DFT results

We ran CCSD(T)//ωB97X-D3(BJ) on the gas-phase dissociative electron attachment e⁻ + GaCl2(NH2) → GaCl2⁻ + NH2 (remark: not checked against measurements) and found that its 0 K thermochemical limit for the reaction is 0.68 eV.